Computed values

compound, system, functional, remark, solution energy (taking up monoclinic NbON and giving off monoclinic HfO2) [eV per Nb], change on doping in the vacuum-level step (face near the dopants minus far face) [eV]
free-standing (-111) slab of monoclinic (P21/c) HfO2 with 6 cation layers, "bare, doped with 1 Nb for Hf and 1 N for O per 44 Å² cell, dopants in the second cation layer", r2SCAN on r2SCAN+rVV10 geometries, not checked against measurements, 0.389, 0.15